Computed values

Task: estimate the DFT (r2SCAN) result for the (210) surface of Fe$_{3}$Si (triiron silicide) in Fm$\bar{3}$m, #225.
Answer: surface energy 2.26 J m⁻²

Q: What does DFT (r2SCAN) give for the (310) surface of BaBiO$_{3}$ (barium bismuth oxide) in Pm$\bar{3}$m, #221 (remark: perhaps lowered by a distortion)?
A: The surface energy is 0.55 J m⁻².

Q: What does r2SCAN+rVV10 give for a (2 1 1)-oriented surface of Cd2AsBr in I-42d?
A: The surface energy is 0.45 J m⁻².

Q: What does DFT (r2SCAN) give for the (311) surface of Fe3Ge in Fm-3m?
A: The surface energy is 1.77 J m⁻².

Task: estimate the DFT (r2SCAN) result for a (110)-oriented intermetallic TiMo$_{3}$ surface in Immm, #71.
Answer: surface energy 3.03 J m⁻²

Task: estimate the DFT (PBEsol) result for a (1 0 3)-oriented surface of PrPd2As2 in I4/mmm.
Answer: surface energy 0.74 J m⁻²

Q: What does DFT (r2SCAN) give for a (103)-oriented intermetallic MnCoAl surface in I4mm, #107?
A: The surface energy is 2.02 J m⁻².

Task: estimate the DFT (r2SCAN) result for the (100) surface of FeAsTe in P21/c (no spin).
Answer: surface energy 0.82 J m⁻²

Task: estimate the DFT (PBEsol) result for a (112)-oriented intermetallic Sc$_{3}$Ga$_{4}$ surface in Immm, #71.
Answer: surface energy 1.24 J m⁻²

Q: What does DFT (r2SCAN) give for the (001) surface of CaNiN (calcium nickel nitride) in P4$_{2}$/mmc, #131 (nonmagnetic calculation)?
A: The surface energy is 1.45 J m⁻².

Task: estimate the DFT (r2SCAN) result for the (001) surface of Y$_{2}$Si (yttrium silicide) in I4/mmm, #139.
Answer: surface energy 1.00 J m⁻²

Q: What does DFT (r2SCAN) give for a (110)-oriented La$_{3}$Sb$_{5}$O$_{12}$ surface in I$\bar{4}$3m, #217 (remark: perhaps lowered by a distortion)?
A: The surface energy is 0.85 J m⁻².

Task: estimate the DFT (r2SCAN) result for the (121) surface of BiNbO$_{4}$ (bismuth orthoniobate) in Pnna, #52.
Answer: surface energy 0.72 J m⁻²

Q: What does r2SCAN+rVV10 give for the (10-12) surface of Hf3Ta2Ge3 in P63/mcm?
A: The surface energy is 2.45 J m⁻².

Task: estimate the DFT (r2SCAN) result for the (210) surface of HfZrN$_{2}$ (hafnium zirconium nitride) in P4/mmm, #123.
Answer: surface energy 2.11 J m⁻²

Q: What does r2SCAN+rVV10 give for the (021) surface of Cu$_{6}$InGe (copper indium germanide) in Pmm2, #25?
A: The surface energy is 1.32 J m⁻².

Task: estimate the DFT (r2SCAN) result for the (001) surface of LaPtGe$_{2}$ (lanthanum platinum germanide) in Immm, #71.
Answer: surface energy 1.15 J m⁻²

Q: What does DFT (r2SCAN) give for the (101) surface of Co$_{6}$InGe (cobalt indium germanide) in P4/mmm, #123?
A: The surface energy is 1.74 J m⁻².

Task: estimate the DFT (r2SCAN) result for the (21$\bar{3}$1) surface of La$_{3}$YO$_{6}$ (lanthanum yttrium oxide) in R$\bar{3}$, #148.
Answer: surface energy 1.04 J m⁻²

Q: What does DFT (r2SCAN) give for the (010) surface of TiW in Cmmm?
A: The surface energy is 2.54 J m⁻².

Task: estimate the DFT (r2SCAN) result for the (100) surface of BiCuOTe in P4/nmm.
Answer: surface energy 0.36 J m⁻²

Task: estimate the DFT (r2SCAN) result for a (01$\bar{1}$2)-oriented intermetallic LiSr$_{2}$Ni$_{16}$ surface in R3m, #160.
Answer: surface energy 1.67 J m⁻²

Q: What does DFT (r2SCAN) give for the (01$\bar{1}$2) surface of Ba$_{3}$Lu$_{4}$O$_{9}$ (barium lutetium oxide) in R32, #155?
A: The surface energy is 0.95 J m⁻².

Task: estimate the DFT (r2SCAN) result for the (103) surface of UNiAs2 in P4/nmm.
Answer: surface energy 1.17 J m⁻²